## NbOI$_{2}$-type NbOClI monolayer with Cl-bridged metal dimers (Cl and I alternating on the bridges), uniform polarization reversal at fixed lattice, at the transition state
r2SCAN+rVV10 results
remark: not checked against measurements
shortest Nb-O distance (Nb with 6 neighbors): 1.84 Å
longest Nb-O distance (Nb with 6 neighbors): 2.04 Å
Nb-Cl distance (Nb with 6 neighbors): 2.45 Å
Nb-I distance (Nb with 6 neighbors): 2.88 Å